With r2SCAN, we obtain for the (21-2) surface of Ta3S5 (tantalum sulfide) (P1) (2 Ta (out of 5 Ta) termination above 5 S and, on the other side, 3 Ta (out of 5 Ta) termination above TaS5) an average surface energy of 1.36 J/m2 and an average tensile surface stress (τ_11 + τ_22)/2 of 1.0 N/m. With r2SCAN, we obtain for the (001) surface of Ba2Ag3AlSn4 intermetallic (P-4m2) (a half-occupied layer of Ba termination above Sn and, on the other side, a half-occupied layer of Ba termination above Ag) an average surface energy of 0.90 J/m2 and an average tensile surface stress (τ_11 + τ_22)/2 of -0.1 N/m. With r2SCAN, we obtain for the (101) surface of CaRh2Sn2 intermetallic (P4/nmm) (2 Ca termination above RhSn and, on the other side, RhSn termination above RhSn and RhSn) an average surface energy of 1.11 J/m2 and an average tensile surface stress (τ_11 + τ_22)/2 of 0.7 N/m. With r2SCAN+rVV10, we obtain for the (210) surface of MgCd7Te8 (magnesium cadmium telluride) (F-43m) (a half-occupied layer of Te termination above 4 Cd and, on the other side, a half-occupied layer of Te termination above MgCd3) an average surface energy of 0.58 J/m2, an energy of occupied surface states above the valence band maximum of 0.87 eV and an average tensile surface stress (τ_11 + τ_22)/2 of 0.2 N/m.